Relaxed structures from a DFT study of these cases:
- H2 adsorbed on TiN(111), with a full layer of O in the places of the next N, and H on one O in three, carrying the product of O-H* + Ru(tmm)(CO)3 → O-Ru(CO)3(tmm·H)*
- the reaction Ru(CO)3(tmm·H)* + H2 → RuH(CO)3(tmm·H)* + H* (with that H on an atom that held the fragment) on TiN(111), with a full layer of O in the places of the next N, and H on one O in three, carrying the product of O-H* + Ru(tmm)(CO)3 → O-Ru(CO)3(tmm·H)*
- the reaction Ru(CO)3(tmm·H)* + H2 → RuH(CO)3* + tmm·H2 on TiN(111), with a full layer of O in the places of the next N, and H on one O in three, carrying the product of O-H* + Ru(tmm)(CO)3 → O-Ru(CO)3(tmm·H)*

They can include metastable forms and reference structures, such as a clean host or a free molecule. Learned potentials proposed many of the starting structures, and made any amorphous part.

A slab (C7H12N36O27RuTi48), relaxed in r2SCAN+rVV10 with the first 48 atoms held:
131
Lattice="10.3475 0 0 -5.1737 8.9612 0 0 0 30" pbc="T T F"
O 1.725 0 6
O 6.898 0 6
O -0.862 1.494 6
O 4.312 1.494 6
O 1.725 2.987 6
O 6.898 2.987 6
O -0.862 4.481 6
O 4.312 4.481 6
O -3.449 5.974 6
O 1.725 5.974 6
O -0.862 7.468 6
O 4.312 7.468 6
Ti 3.449 0 6.95
Ti 8.623 0 6.95
Ti 0.862 1.494 6.95
Ti 6.036 1.494 6.95
Ti -1.725 2.987 6.95
Ti 3.449 2.987 6.95
Ti 0.862 4.481 6.95
Ti 6.036 4.481 6.95
Ti -1.725 5.974 6.95
Ti 3.449 5.974 6.95
Ti -4.312 7.468 6.95
Ti 0.862 7.468 6.95
N 0 0 8.17
N 5.174 0 8.17
N 2.587 1.494 8.17
N 7.761 1.494 8.17
N 0 2.987 8.17
N 5.174 2.987 8.17
N -2.587 4.481 8.17
N 2.587 4.481 8.17
N 0 5.974 8.17
N 5.174 5.974 8.17
N -2.587 7.468 8.17
N 2.587 7.468 8.17
Ti 1.725 0 9.389
Ti 6.898 0 9.389
Ti -0.862 1.494 9.389
Ti 4.312 1.494 9.389
Ti 1.725 2.987 9.389
Ti 6.898 2.987 9.389
Ti -0.862 4.481 9.389
Ti 4.312 4.481 9.389
Ti -3.449 5.974 9.389
Ti 1.725 5.974 9.389
Ti -0.862 7.468 9.389
Ti 4.312 7.468 9.389
N 0.865 1.499 10.614
N 6.035 1.49 10.613
N -1.718 2.987 10.613
N 3.454 2.985 10.615
N 0.862 4.483 10.612
N 6.033 4.472 10.613
N -1.729 5.979 10.611
N 3.446 5.975 10.609
N -4.31 7.469 10.612
N 0.862 7.469 10.612
N -1.729 8.957 10.615
N 3.448 8.959 10.608
Ti -0.003 0.009 11.822
Ti 5.16 0.001 11.829
Ti 7.762 1.499 11.825
Ti 0.009 2.995 11.847
Ti -2.586 4.482 11.831
Ti 2.589 4.472 11.829
Ti -0.011 5.981 11.836
Ti 5.176 5.969 11.822
Ti 2.586 7.467 11.846
Ti 2.593 1.493 11.853
Ti 5.182 2.966 11.85
Ti -2.592 7.47 11.855
N 4.313 1.505 13.074
N 9.487 1.488 13.071
N 1.707 2.982 13.071
N 6.884 2.991 13.059
N -0.86 4.463 13.064
N 4.306 4.484 13.068
N -3.438 5.985 13.059
N 1.732 5.974 13.055
N -0.861 7.47 13.081
N 4.301 7.465 13.051
N -3.434 8.951 13.072
N 1.727 8.957 13.053
Ti 6.066 1.431 14.225
Ti 3.365 2.993 14.247
Ti 8.54 2.978 14.238
Ti 0.901 4.542 14.241
Ti 6.07 4.557 14.234
Ti -1.685 5.897 14.246
Ti 5.956 7.464 14.225
Ti 3.51 0.06 14.262
Ti 0.909 1.415 14.254
Ti 3.45 5.976 14.311
Ti 0.857 7.455 14.277
Ti 3.467 8.958 14.29
O 2.595 1.49 15.28
O 7.747 1.48 15.257
O 2.588 4.491 15.275
O 7.754 4.475 15.263
O -0.008 5.97 15.257
O 5.169 5.97 15.265
O 2.595 7.474 15.255
O 5.167 8.958 15.268
O -0.006 2.979 15.38
O 5.171 3.01 15.366
O -2.604 7.454 15.368
O 0.06 8.949 15.389
H -0.025 2.957 16.343
H 5.126 3.133 16.319
H -2.738 7.403 16.32
H 1.681 6.044 17.061
C 7.53 0.819 17.565
H 3.737 7.251 17.645
Ru 0.577 8.869 17.682
O 8.457 1.394 17.904
C 1.168 6.549 17.867
C -1.168 8.159 17.987
C 5.083 1.588 18.099
H 0.186 6.168 18.117
O -2.204 7.774 18.299
O 4.683 2.617 18.433
C 3.394 7.323 18.679
C 1.894 7.315 18.77
H 3.751 6.434 19.206
H 3.841 8.194 19.156
C 1.173 8.176 19.664
H 0.284 7.794 20.153
H 1.756 8.85 20.283
H 3.55 1.124 20.78
H 3.162 0.511 20.939

A slab (C7H10N36O27RuTi48), relaxed in r2SCAN+rVV10 with the first 48 atoms held:
129
Lattice="10.3475 0 0 -5.1737 8.9612 0 0 0 30" pbc="T T F"
O 1.725 0 6
O 6.898 0 6
O -0.862 1.494 6
O 4.312 1.494 6
O 1.725 2.987 6
O 6.898 2.987 6
O -0.862 4.481 6
O 4.312 4.481 6
O -3.449 5.974 6
O 1.725 5.974 6
O -0.862 7.468 6
O 4.312 7.468 6
Ti 3.449 0 6.95
Ti 8.623 0 6.95
Ti 0.862 1.494 6.95
Ti 6.036 1.494 6.95
Ti -1.725 2.987 6.95
Ti 3.449 2.987 6.95
Ti 0.862 4.481 6.95
Ti 6.036 4.481 6.95
Ti -1.725 5.974 6.95
Ti 3.449 5.974 6.95
Ti -4.312 7.468 6.95
Ti 0.862 7.468 6.95
N 0 0 8.17
N 5.174 0 8.17
N 2.587 1.494 8.17
N 7.761 1.494 8.17
N 0 2.987 8.17
N 5.174 2.987 8.17
N -2.587 4.481 8.17
N 2.587 4.481 8.17
N 0 5.974 8.17
N 5.174 5.974 8.17
N -2.587 7.468 8.17
N 2.587 7.468 8.17
Ti 1.725 0 9.389
Ti 6.898 0 9.389
Ti -0.862 1.494 9.389
Ti 4.312 1.494 9.389
Ti 1.725 2.987 9.389
Ti 6.898 2.987 9.389
Ti -0.862 4.481 9.389
Ti 4.312 4.481 9.389
Ti -3.449 5.974 9.389
Ti 1.725 5.974 9.389
Ti -0.862 7.468 9.389
Ti 4.312 7.468 9.389
N 0.865 1.499 10.614
N 6.036 1.49 10.613
N -1.718 2.987 10.612
N 3.454 2.985 10.614
N 0.862 4.483 10.612
N 6.033 4.472 10.613
N -1.729 5.979 10.611
N 3.446 5.975 10.609
N -4.31 7.469 10.612
N 0.862 7.469 10.612
N -1.729 8.957 10.615
N 3.448 8.959 10.609
Ti -0.002 0.009 11.822
Ti 5.161 0.001 11.828
Ti 7.761 1.499 11.825
Ti 0.009 2.996 11.846
Ti 5.182 2.966 11.849
Ti -2.586 4.483 11.832
Ti 2.59 4.471 11.829
Ti -0.011 5.981 11.835
Ti 5.176 5.969 11.822
Ti 2.586 7.467 11.845
Ti 2.593 1.493 11.852
Ti -2.593 7.47 11.854
N 4.314 1.505 13.074
N 9.487 1.488 13.07
N 1.707 2.982 13.071
N 6.883 2.991 13.059
N -0.86 4.463 13.064
N 4.306 4.484 13.068
N -3.439 5.985 13.059
N 1.733 5.974 13.055
N -0.861 7.47 13.081
N 4.301 7.465 13.051
N -3.433 8.951 13.071
N 1.727 8.957 13.054
Ti 6.066 1.43 14.23
Ti 3.365 2.993 14.247
Ti 8.54 2.978 14.238
Ti 0.9 4.541 14.239
Ti 6.069 4.556 14.234
Ti -1.685 5.898 14.247
Ti 5.957 7.465 14.226
Ti 3.511 0.06 14.263
Ti 0.908 1.415 14.253
Ti 3.45 5.976 14.314
Ti 0.857 7.458 14.28
Ti 3.466 8.96 14.291
O 2.594 1.49 15.278
O 7.748 1.483 15.255
O 2.587 4.49 15.274
O 7.754 4.475 15.262
O -0.009 5.97 15.255
O 5.168 5.97 15.264
O 2.594 7.473 15.256
O 5.167 8.958 15.265
O -0.006 2.979 15.38
O 5.17 3.009 15.366
O -2.604 7.455 15.368
O 0.06 8.948 15.383
H -0.023 2.952 16.342
H 5.127 3.123 16.322
H -2.731 7.416 16.321
H 1.644 6.003 17.078
C 7.614 0.702 17.584
H 3.728 7.115 17.718
Ru 0.627 8.839 17.723
O 8.58 1.235 17.88
C 1.132 6.511 17.884
C -1.156 8.205 17.99
C 5.209 1.591 18.122
H 0.137 6.152 18.115
O -2.215 7.863 18.277
O 4.852 2.645 18.425
C 3.37 7.195 18.747
C 1.87 7.236 18.813
H 3.838 8.049 19.234
H 3.689 6.292 19.276
C 1.168 8.107 19.71
H 0.254 7.753 20.175
H 1.763 8.752 20.347

A slab (C7H10N36O27RuTi48), relaxed in r2SCAN+rVV10 with the first 48 atoms held:
129
Lattice="10.3475 0 0 -5.1737 8.9612 0 0 0 30" pbc="T T F"
O 1.725 0 6
O 6.898 0 6
O -0.862 1.494 6
O 4.312 1.494 6
O 1.725 2.987 6
O 6.898 2.987 6
O -0.862 4.481 6
O 4.312 4.481 6
O -3.449 5.974 6
O 1.725 5.974 6
O -0.862 7.468 6
O 4.312 7.468 6
Ti 3.449 0 6.95
Ti 8.623 0 6.95
Ti 0.862 1.494 6.95
Ti 6.036 1.494 6.95
Ti -1.725 2.987 6.95
Ti 3.449 2.987 6.95
Ti 0.862 4.481 6.95
Ti 6.036 4.481 6.95
Ti -1.725 5.974 6.95
Ti 3.449 5.974 6.95
Ti -4.312 7.468 6.95
Ti 0.862 7.468 6.95
N 0 0 8.17
N 5.174 0 8.17
N 2.587 1.494 8.17
N 7.761 1.494 8.17
N 0 2.987 8.17
N 5.174 2.987 8.17
N -2.587 4.481 8.17
N 2.587 4.481 8.17
N 0 5.974 8.17
N 5.174 5.974 8.17
N -2.587 7.468 8.17
N 2.587 7.468 8.17
Ti 1.725 0 9.389
Ti 6.898 0 9.389
Ti -0.862 1.494 9.389
Ti 4.312 1.494 9.389
Ti 1.725 2.987 9.389
Ti 6.898 2.987 9.389
Ti -0.862 4.481 9.389
Ti 4.312 4.481 9.389
Ti -3.449 5.974 9.389
Ti 1.725 5.974 9.389
Ti -0.862 7.468 9.389
Ti 4.312 7.468 9.389
N 0.86 1.497 10.613
N 6.034 1.496 10.611
N -1.719 2.988 10.612
N 3.454 2.987 10.614
N 0.863 4.478 10.612
N 6.033 4.476 10.614
N -1.727 5.978 10.614
N 3.448 5.975 10.612
N -4.31 7.466 10.612
N 0.865 7.467 10.609
N -1.728 8.957 10.612
N 3.447 8.958 10.609
Ti -0.001 0 11.83
Ti 2.585 1.492 11.838
Ti 7.763 1.496 11.828
Ti 0.004 2.995 11.849
Ti 5.178 2.98 11.849
Ti -2.586 4.479 11.839
Ti 2.591 4.478 11.838
Ti -0.002 5.975 11.832
Ti 5.173 5.968 11.837
Ti -2.597 7.468 11.847
Ti 2.587 7.467 11.846
Ti -0.004 8.959 11.828
N 1.726 8.954 13.05
N -0.861 1.497 13.067
N 4.313 1.507 13.065
N 1.71 2.984 13.069
N 6.883 2.99 13.066
N -0.856 4.465 13.068
N 4.312 4.479 13.078
N -3.441 5.982 13.069
N 1.729 5.978 13.061
N -0.868 7.467 13.067
N 4.303 7.463 13.058
N -3.44 8.947 13.066
Ti 3.499 0.068 14.247
Ti 0.899 1.418 14.244
Ti 6.073 1.429 14.229
Ti 8.537 2.977 14.249
Ti 0.899 4.545 14.245
Ti -1.68 5.902 14.245
Ti 5.958 7.466 14.241
Ti 8.629 0.015 14.252
Ti 3.365 2.994 14.255
Ti 6.069 4.553 14.255
Ti 3.453 5.961 14.281
Ti 0.842 7.468 14.261
O 2.585 1.488 15.267
O 7.761 1.486 15.271
O -2.586 4.478 15.269
O 2.582 4.482 15.275
O 0.009 5.979 15.266
O 5.175 5.977 15.279
O 5.164 8.949 15.264
O 0.001 8.954 15.269
O -0.003 2.98 15.382
O 5.175 2.978 15.386
O -2.581 7.466 15.382
O 2.57 7.496 15.358
H -0.009 2.948 16.344
H 5.213 2.879 16.344
H -2.556 7.465 16.344
H 4.193 5.309 17.228
Ru 2.47 7.774 17.537
C 9.112 0.102 17.595
C 6.598 0.366 17.675
C 0.792 6.801 17.758
O -0.556 0.977 17.87
O 5.981 1.304 17.913
C 3.462 5.666 17.942
H 2.556 5.082 18.033
O -0.197 6.368 18.122
H 5.809 6.86 18.079
C 3.845 6.584 18.911
C 5.299 6.948 19.04
H 5.452 7.943 19.453
C 2.828 7.282 19.647
H 5.758 6.23 19.726
H 1.975 6.722 20.015
H 3.152 8.072 20.315

A slab (C3H4N36O27RuTi48, net moment 0.7 μB), relaxed in r2SCAN+rVV10 with the first 48 atoms held:
119
Lattice="10.3475 0 0 -5.1737 8.9612 0 0 0 30" pbc="T T F"
O 1.725 0 6
O 6.898 0 6
O -0.862 1.494 6
O 4.312 1.494 6
O 1.725 2.987 6
O 6.898 2.987 6
O -0.862 4.481 6
O 4.312 4.481 6
O -3.449 5.974 6
O 1.725 5.974 6
O -0.862 7.468 6
O 4.312 7.468 6
Ti 3.449 0 6.95
Ti 8.623 0 6.95
Ti 0.862 1.494 6.95
Ti 6.036 1.494 6.95
Ti -1.725 2.987 6.95
Ti 3.449 2.987 6.95
Ti 0.862 4.481 6.95
Ti 6.036 4.481 6.95
Ti -1.725 5.974 6.95
Ti 3.449 5.974 6.95
Ti -4.312 7.468 6.95
Ti 0.862 7.468 6.95
N 0 0 8.17
N 5.174 0 8.17
N 2.587 1.494 8.17
N 7.761 1.494 8.17
N 0 2.987 8.17
N 5.174 2.987 8.17
N -2.587 4.481 8.17
N 2.587 4.481 8.17
N 0 5.974 8.17
N 5.174 5.974 8.17
N -2.587 7.468 8.17
N 2.587 7.468 8.17
Ti 1.725 0 9.389
Ti 6.898 0 9.389
Ti -0.862 1.494 9.389
Ti 4.312 1.494 9.389
Ti 1.725 2.987 9.389
Ti 6.898 2.987 9.389
Ti -0.862 4.481 9.389
Ti 4.312 4.481 9.389
Ti -3.449 5.974 9.389
Ti 1.725 5.974 9.389
Ti -0.862 7.468 9.389
Ti 4.312 7.468 9.389
N 0.86 1.5 10.611
N 6.038 1.491 10.61
N -1.72 2.989 10.611
N 3.454 2.985 10.611
N 0.863 4.483 10.612
N 6.035 4.476 10.611
N -1.729 5.979 10.612
N 3.449 5.975 10.611
N 0.865 7.467 10.611
N 6.034 7.468 10.613
N -1.729 8.957 10.611
N 3.449 8.959 10.611
Ti 0.005 0.008 11.829
Ti 2.584 1.493 11.838
Ti 7.765 1.5 11.824
Ti 0.004 2.999 11.838
Ti 5.182 2.975 11.833
Ti -2.586 4.482 11.842
Ti 2.591 4.471 11.823
Ti -0.011 5.974 11.827
Ti 5.179 5.967 11.828
Ti -2.599 7.472 11.839
Ti 2.588 7.465 11.842
Ti -0.008 8.959 11.823
N 4.315 1.505 13.055
N 9.482 1.488 13.071
N 1.709 2.985 13.062
N 6.884 2.99 13.058
N -0.856 4.466 13.064
N 4.307 4.488 13.067
N -3.442 5.985 13.067
N 1.729 5.981 13.06
N -0.856 7.465 13.071
N 4.303 7.467 13.064
N -3.441 8.946 13.064
N 1.729 8.952 13.058
Ti 3.486 0.062 14.241
Ti 0.904 1.424 14.245
Ti 6.066 1.442 14.236
Ti 3.383 2.99 14.246
Ti 8.545 2.982 14.241
Ti 0.897 4.543 14.238
Ti 5.966 7.466 14.249
Ti 8.627 0.01 14.326
Ti 6.065 4.536 14.255
Ti -1.688 5.906 14.251
Ti 3.452 5.968 14.334
Ti 0.848 7.472 14.327
O 2.585 7.467 15.243
O 10.342 0.005 15.256
O 2.591 1.496 15.252
O 7.76 1.491 15.257
O 5.169 2.983 15.343
O 2.59 4.481 15.252
O 7.758 4.474 15.253
O 0 5.979 15.254
O 5.166 5.966 15.254
O 0.001 8.96 15.251
O 0.001 2.987 15.377
O -2.584 7.469 15.379
H 0.006 2.989 16.341
H -2.549 7.519 16.344
H 5.155 2.913 16.352
O -1.657 8.893 17.895
C 4.222 0.81 18.118
H 4.02 3.141 18.068
O 6.615 5.117 18.185
C 6.171 4.069 18.32
Ru 5.279 2.366 18.546
C 4.714 2.584 20.332
O 4.238 2.81 21.351

A slab (C3H4N36O27RuTi48), relaxed in r2SCAN+rVV10 with the first 48 atoms held:
119
Lattice="10.3475 0 0 -5.1737 8.9612 0 0 0 30" pbc="T T F"
O 1.725 0 6
O 6.898 0 6
O -0.862 1.494 6
O 4.312 1.494 6
O 1.725 2.987 6
O 6.898 2.987 6
O -0.862 4.481 6
O 4.312 4.481 6
O -3.449 5.974 6
O 1.725 5.974 6
O -0.862 7.468 6
O 4.312 7.468 6
Ti 3.449 0 6.95
Ti 8.623 0 6.95
Ti 0.862 1.494 6.95
Ti 6.036 1.494 6.95
Ti -1.725 2.987 6.95
Ti 3.449 2.987 6.95
Ti 0.862 4.481 6.95
Ti 6.036 4.481 6.95
Ti -1.725 5.974 6.95
Ti 3.449 5.974 6.95
Ti -4.312 7.468 6.95
Ti 0.862 7.468 6.95
N 0 0 8.17
N 5.174 0 8.17
N 2.587 1.494 8.17
N 7.761 1.494 8.17
N 0 2.987 8.17
N 5.174 2.987 8.17
N -2.587 4.481 8.17
N 2.587 4.481 8.17
N 0 5.974 8.17
N 5.174 5.974 8.17
N -2.587 7.468 8.17
N 2.587 7.468 8.17
Ti 1.725 0 9.389
Ti 6.898 0 9.389
Ti -0.862 1.494 9.389
Ti 4.312 1.494 9.389
Ti 1.725 2.987 9.389
Ti 6.898 2.987 9.389
Ti -0.862 4.481 9.389
Ti 4.312 4.481 9.389
Ti -3.449 5.974 9.389
Ti 1.725 5.974 9.389
Ti -0.862 7.468 9.389
Ti 4.312 7.468 9.389
N 0.866 1.495 10.617
N 6.034 1.494 10.612
N -1.719 2.986 10.612
N 3.453 2.986 10.616
N 0.864 4.48 10.61
N 6.028 4.475 10.615
N -1.731 5.98 10.61
N 3.448 5.976 10.611
N -4.31 7.467 10.615
N 0.865 7.469 10.609
N -1.73 8.956 10.614
N 3.45 8.958 10.609
Ti 5.16 0.002 11.828
Ti 10.34 0.003 11.833
Ti 7.762 1.497 11.822
Ti 0.01 2.993 11.838
Ti 2.59 4.475 11.835
Ti 7.756 4.482 11.827
Ti -0.01 5.979 11.826
Ti 5.169 5.974 11.844
Ti 2.59 7.467 11.847
Ti 2.598 1.491 11.857
Ti 5.181 2.966 11.852
Ti -2.592 7.47 11.856
N 6.906 0 13.041
N -0.857 1.492 13.067
N 4.314 1.504 13.074
N 1.71 2.979 13.071
N 6.883 2.996 13.057
N -0.859 4.463 13.054
N 4.305 4.485 13.081
N -3.445 5.984 13.065
N 1.74 5.969 13.051
N -0.873 7.472 13.068
N 4.298 7.462 13.069
N -3.433 8.948 13.08
Ti 6.063 1.437 14.21
Ti 8.542 2.977 14.233
Ti 0.904 4.535 14.236
Ti -1.694 5.896 14.232
Ti 0.851 7.448 14.21
Ti 5.958 7.465 14.249
Ti 3.514 0.058 14.272
Ti 0.911 1.416 14.259
Ti 3.37 2.997 14.256
Ti 6.065 4.556 14.251
Ti 3.443 5.983 14.33
Ti 3.472 8.958 14.279
O 7.763 1.494 15.233
O -0.007 5.957 15.221
O 10.339 0.004 15.27
O 2.596 1.49 15.274
O 2.577 4.485 15.273
O 7.76 4.473 15.253
O 5.167 5.971 15.273
O 2.525 7.514 15.344
O -0.008 2.985 15.377
O 5.18 2.986 15.385
O -2.581 7.457 15.391
O 0.092 8.94 15.394
H -0.032 3.001 16.34
H 5.168 3.004 16.347
H -2.642 7.427 16.352
Ru 1.219 8.264 17.188
C 7.377 0.972 17.495
C -0.005 6.794 17.502
O 7.855 1.876 18.001
O -0.742 6.055 17.963
H 0.247 8.933 18.229
C 2.236 7.577 18.559
O 2.862 7.142 19.415

A slab (C7H10N36O27RuTi48), relaxed in r2SCAN+rVV10 with the first 48 atoms held:
129
Lattice="10.3475 0 0 -5.1737 8.9612 0 0 0 30" pbc="T T F"
O 1.725 0 6
O 6.898 0 6
O -0.862 1.494 6
O 4.312 1.494 6
O 1.725 2.987 6
O 6.898 2.987 6
O -0.862 4.481 6
O 4.312 4.481 6
O -3.449 5.974 6
O 1.725 5.974 6
O -0.862 7.468 6
O 4.312 7.468 6
Ti 3.449 0 6.95
Ti 8.623 0 6.95
Ti 0.862 1.494 6.95
Ti 6.036 1.494 6.95
Ti -1.725 2.987 6.95
Ti 3.449 2.987 6.95
Ti 0.862 4.481 6.95
Ti 6.036 4.481 6.95
Ti -1.725 5.974 6.95
Ti 3.449 5.974 6.95
Ti -4.312 7.468 6.95
Ti 0.862 7.468 6.95
N 0 0 8.17
N 5.174 0 8.17
N 2.587 1.494 8.17
N 7.761 1.494 8.17
N 0 2.987 8.17
N 5.174 2.987 8.17
N -2.587 4.481 8.17
N 2.587 4.481 8.17
N 0 5.974 8.17
N 5.174 5.974 8.17
N -2.587 7.468 8.17
N 2.587 7.468 8.17
Ti 1.725 0 9.389
Ti 6.898 0 9.389
Ti -0.862 1.494 9.389
Ti 4.312 1.494 9.389
Ti 1.725 2.987 9.389
Ti 6.898 2.987 9.389
Ti -0.862 4.481 9.389
Ti 4.312 4.481 9.389
Ti -3.449 5.974 9.389
Ti 1.725 5.974 9.389
Ti -0.862 7.468 9.389
Ti 4.312 7.468 9.389
N 0.864 1.5 10.615
N 6.036 1.49 10.613
N -1.719 2.985 10.614
N 3.454 2.985 10.614
N 0.861 4.482 10.612
N 6.034 4.471 10.612
N -1.729 5.979 10.611
N 3.446 5.976 10.609
N -4.311 7.469 10.611
N 0.862 7.469 10.612
N -1.728 8.958 10.615
N 3.449 8.96 10.61
Ti 0.001 0.009 11.822
Ti 5.164 0.003 11.834
Ti 7.759 1.496 11.836
Ti 0.007 2.997 11.85
Ti 5.182 2.967 11.85
Ti -2.582 4.483 11.834
Ti 2.591 4.471 11.824
Ti -0.012 5.978 11.83
Ti 5.177 5.966 11.817
Ti 2.583 7.47 11.849
Ti 2.593 1.491 11.851
Ti -2.594 7.47 11.853
N 6.902 -0.001 13.058
N 4.318 1.506 13.077
N 9.485 1.489 13.075
N 1.707 2.983 13.071
N 6.884 2.986 13.066
N -0.859 4.462 13.066
N 4.305 4.484 13.065
N -3.439 5.987 13.056
N 1.733 5.971 13.051
N -0.862 7.469 13.075
N 4.301 7.465 13.051
N -3.44 8.95 13.068
Ti 3.493 0.06 14.249
Ti 6.071 1.424 14.248
Ti 3.363 2.991 14.246
Ti 0.9 4.546 14.241
Ti 6.072 4.557 14.222
Ti -1.684 5.896 14.238
Ti 5.953 7.465 14.224
Ti 8.63 0.01 14.295
Ti 0.902 1.412 14.254
Ti 8.535 2.976 14.251
Ti 3.452 5.969 14.314
Ti 0.863 7.461 14.261
O 2.589 7.455 15.239
O 2.592 1.492 15.278
O 7.762 1.486 15.28
O 2.592 4.487 15.274
O 7.755 4.481 15.262
O 0.004 5.986 15.263
O 5.167 5.967 15.262
O 5.165 8.953 15.269
O -0.001 2.986 15.382
O 5.168 3.015 15.362
O -2.606 7.454 15.374
O 0.017 8.936 15.388
H 0 2.983 16.344
H 5.173 3.2 16.305
H -2.744 7.424 16.326
H 3.088 8.31 17.176
C -0.477 6.789 17.601
H 2.336 6.033 17.715
Ru 0.061 8.704 17.663
O -0.926 5.788 17.917
C 3.431 0.085 18.014
C 5.557 1.602 17.962
C 2.452 8.695 17.959
H 7.758 0.777 18.218
O 2.353 0.295 18.349
O 5.7 2.692 18.29
C 2.146 6.347 18.744
C 1.824 7.814 18.829
H 1.37 5.721 19.182
H 3.065 6.182 19.313
C 0.791 8.325 19.688
H 6.124 0.319 20.177
H 0.248 7.609 20.295

A slab (C3H4N36O27RuTi48), relaxed in r2SCAN+rVV10 with the first 48 atoms held:
119
Lattice="10.3475 0 0 -5.1737 8.9612 0 0 0 30" pbc="T T F"
O 1.725 0 6
O 6.898 0 6
O -0.862 1.494 6
O 4.312 1.494 6
O 1.725 2.987 6
O 6.898 2.987 6
O -0.862 4.481 6
O 4.312 4.481 6
O -3.449 5.974 6
O 1.725 5.974 6
O -0.862 7.468 6
O 4.312 7.468 6
Ti 3.449 0 6.95
Ti 8.623 0 6.95
Ti 0.862 1.494 6.95
Ti 6.036 1.494 6.95
Ti -1.725 2.987 6.95
Ti 3.449 2.987 6.95
Ti 0.862 4.481 6.95
Ti 6.036 4.481 6.95
Ti -1.725 5.974 6.95
Ti 3.449 5.974 6.95
Ti -4.312 7.468 6.95
Ti 0.862 7.468 6.95
N 0 0 8.17
N 5.174 0 8.17
N 2.587 1.494 8.17
N 7.761 1.494 8.17
N 0 2.987 8.17
N 5.174 2.987 8.17
N -2.587 4.481 8.17
N 2.587 4.481 8.17
N 0 5.974 8.17
N 5.174 5.974 8.17
N -2.587 7.468 8.17
N 2.587 7.468 8.17
Ti 1.725 0 9.389
Ti 6.898 0 9.389
Ti -0.862 1.494 9.389
Ti 4.312 1.494 9.389
Ti 1.725 2.987 9.389
Ti 6.898 2.987 9.389
Ti -0.862 4.481 9.389
Ti 4.312 4.481 9.389
Ti -3.449 5.974 9.389
Ti 1.725 5.974 9.389
Ti -0.862 7.468 9.389
Ti 4.312 7.468 9.389
N 0.864 1.5 10.613
N 6.037 1.49 10.612
N -1.718 2.986 10.614
N 3.454 2.987 10.614
N 0.863 4.483 10.611
N 6.034 4.472 10.612
N -1.73 5.977 10.611
N 3.447 5.976 10.61
N -4.312 7.468 10.613
N 0.863 7.469 10.612
N -1.728 8.957 10.611
N 3.449 8.96 10.61
Ti 0.004 0.011 11.824
Ti 5.162 0.004 11.831
Ti 2.593 1.49 11.846
Ti 7.762 1.497 11.831
Ti 0.009 2.999 11.84
Ti 5.184 2.968 11.843
Ti 2.59 4.475 11.83
Ti 7.76 4.478 11.837
Ti -0.01 5.977 11.83
Ti 5.177 5.963 11.818
Ti -2.594 7.469 11.848
Ti 2.587 7.47 11.844
N 4.317 1.506 13.071
N 9.483 1.489 13.073
N 1.707 2.984 13.068
N 6.883 2.987 13.064
N -0.857 4.463 13.066
N 4.307 4.487 13.068
N -3.439 5.986 13.059
N 1.736 5.971 13.054
N -0.864 7.466 13.069
N 4.301 7.466 13.057
N -3.443 8.949 13.063
N 1.732 8.959 13.057
Ti 3.48 0.056 14.238
Ti 0.902 1.42 14.249
Ti 6.075 1.442 14.235
Ti 3.37 2.987 14.244
Ti 8.541 2.979 14.249
Ti 6.071 4.556 14.236
Ti -1.681 5.905 14.249
Ti 5.96 7.466 14.233
Ti 8.624 0.009 14.326
Ti 0.896 4.547 14.251
Ti 3.446 5.971 14.337
Ti 0.855 7.449 14.253
O 2.587 7.475 15.242
O 10.343 0 15.256
O 2.59 1.492 15.261
O 7.763 1.482 15.273
O 2.592 4.484 15.258
O 7.755 4.479 15.254
O -0.004 5.977 15.262
O 5.167 5.97 15.252
O 0.01 8.933 15.332
O 0.001 2.985 15.382
O 5.178 3.007 15.37
O -2.601 7.457 15.371
H 0.006 2.983 16.345
H 5.198 3.076 16.332
H -2.649 7.421 16.335
Ru 0.099 8.831 17.518
C 1.4 7.375 17.696
C 4.237 1.461 17.851
O 2.062 6.509 18.025
O 3.617 2.352 18.22
C -1.211 7.769 18.198
O -2.062 7.116 18.624
H 5.743 0.128 19.011
